Q: What does PBEsol + defect scattering theory give for the Va$_{\mathrm{Al}}$ defect in Al$_{2}$Ti (space group Cmmm) (the Al 4j position (a < b)) (remark: not checked against measurements)?
A: The direction-averaged residual resistivity per atomic percent in the dilute limit is 25.8 μΩ cm per at.%.